Calculated properties

| Crystal | Symmetry | System | Functional | Integrated spin magnetization in the atom's Voronoi volume [electrons] |
|---|---|---|---|---|
| diamond cubic Si | Fd-3m | Au on Si's site next to interstitial H, charge -1, spin 1/2, about C1 symmetry, nucleus: Si with 3 Si at 2.32 to 2.34 Å, 1 H at 2.40 Å and 1 Au at 2.41 Å, 4.08 Å from the atom with the most spin | PBEsol on HSE06 geometries | 0.011 |